First-principles data

| formula | symmetry | system | method | median group velocity vg of the heat carriers in the direction of maximum thermal conductivity [km/s] | median relaxation time of heat-carrying phonons along the highest-κ direction [ps] |
|---|---|---|---|---|---|
| CrAsSe4 | C2/m | temp. 600 K | r2SCAN+rVV10 | 2.1 | 5.4 |
| BaZnOTe | P63mc | temp. 300 K | r2SCAN+rVV10 | 1.4 | 16 |